DFT results

- rhombohedral LaScSe₂ (11-20) [#166], 15.9-Å-thick slab: r²SCAN average nearest-neighbour interatomic distance 2.774 Å, distance between the top and bottom atomic planes of the slab 14.34 Å, shortest interatomic distance d_min 2.562 Å
- TaPt8 [I4/mmm], (001) surface, 5.9 Å film: HSE theoretical energy gap 0.0 eV
- monoclinic La₃Pt₄Zn₃Cd [#8]: GGA-PBEsol density of states N(E) averaged over approximately E_F ± 0.4 eV 0.516 states/eV per atom, ΔE_mix vs. Immm La₃Pt₄Zn₄ and Immm La₃Pt₄Cd₄ 3.241 meV/atom
- β-cobalt (111), 8.0-Å-thick slab: PBEsol+SOC E_surf 2.4 J m⁻²; vs lab value: Co (Fm-3m): mean surface energy 1.95 J/m² (solid-vapour, near melting point)
- tetragonal IrCuZnGa (100) [#119], 3.8-Å-thick slab: MACE-MPA-0 (machine-learned potential) E_surf 1.2 J m⁻²
- Co3Al2B2 [Cmmm], (100) surface, 7.3 Å film: vdW-DF-C09 (remark: doubtful: the cell's symmetry or starting geometry may have kept it from a lower structure) workfunction 4.7 eV
- Ba3WO5Cl2 [P21/m], neutral Cu interstitial, 44-atom cell: r2SCAN0 theoretical largest energy gap near the Fermi level 3.341 eV, theoretical E_gap (HOMO-LUMO) 2.607 eV, total spin moment per cell 1 μ_B, maximum site-projected spin moment 0.422 μ_B
- triclinic Y₆Sb₂AsTe₃ [#2], neutral yttrium-site vacancy (next to 3 Sb and 3 Te), 36-site supercell, all Δμ = 0 relative to the elemental phases: SevenNet-0 (machine-learned potential) defect formation energy 1.5 eV
- orthorhombic Sc₅As₄Se (010) [#71], 10.8-Å-thick slab: r2SCAN+SOC workfunction 3.8 eV
- TiW4Si10 [I4/mmm]: MS-B86bl density of states N(E) averaged over approximately E_F ± 0.4 eV 0.193 states/eV per atom
- rhombohedral LaYPS (11-20) [#160], 6.1-Å-thick slab: MACE-MPA-0 (machine-learned potential) E_surf 1.2 J m⁻²
- MnCo3 [P-6m2], (11-20) surface, 4.9 Å film: GGA-PBEsol (remark: doubtful: the cells may differ in a second way, such as a distortion that only some of them made, so their differences needn't come from the stated change) maximum site-projected spin moment 3.781 μ_B
- cubic TiFe₂Si (110) [#225], 6.0-Å-thick slab: DFT-LDA (remark: doubtful: it includes the strain energy of another functional's geometry) E_surf 3.1 J m⁻²
- Sc2Se3 [R-3m]: HSE06+D3(BJ) theoretical largest energy gap near the Fermi level 1.989 eV, theoretical E_gap (HOMO-LUMO) 1.989 eV; vs lab value: Sc2Se3 (Fddd): band gap 2.13 eV
- orthorhombic Ca₂MnNi₃As₄ [#21], lanthanum-on-calcium substitution, substituted fraction x = 1/6: DFT-LDA density of states N(E) averaged over approximately E_F ± 0.4 eV 0.476 states/eV per atom, spin polarization P close to the Fermi level 0.69 %, total spin moment per cell 11.08 μ_B, maximum site-projected spin moment 3.740 μ_B
- tetragonal Hf₄Pd (110) [#139], 9.0-Å-thick slab: MACE-MPA-0 (machine-learned potential) E_surf 1.6 J m⁻²